r2SCAN run on Ga5N4 in Pm, No. 6 finished: density = 5.99 g/cm³, cohesive energy = 4.19 eV/atom, states at Fermi level = 0.084 per eV per atom
r2SCAN run on BaFeN2 in C2/c, No. 15 finished: shear modulus = 26 GPa, Young's modulus = 69 GPa